Calculated properties

At the r2SCAN level, the (100) surface of Ni3PtSi2 (space group P4mm) (ending in Ni2Si over NiPtSi) shows a work function of 4.75 eV. According to r2SCAN, the (001) surface of HoOs2Si2 (space group I4/mmm) (ending in Ho over Si) has a work function of 2.65 eV. According to r2SCAN, the (001) surface of TlCu2S2 (space group I4/mmm) (ending in half a plane of Tl over S) has a work function of 3.71 eV. At the r2SCAN level, the orthorhombic Al10Ru2Ca (111) surface (space group No. 63) (outermost layer CaAl, subsurface Al) shows a work function of 3.67 eV. At the r2SCAN level, the rhombohedral Cu3Ni (10-14) surface (space group No. 166) (outermost layer Cu3Ni, subsurface Cu3Ni) shows a work function of 4.88 eV. At the r2SCAN level, the (110) surface of Pd5B2 (space group C2/c) (ending in 2 Pd over PdB) shows a work function of 4.46 eV. At the r2SCAN level, the Remeika phase Sn13Ru4La3 (100) surface (outermost layer La2Sn5, subsurface 2 Sn) shows a work function of 3.71 eV. According to r2SCAN, the cubic Cu3PdN (110) surface (space group No. 221) (outermost layer PdCuN, subsurface 2 Cu) has a work function of 5.12 eV.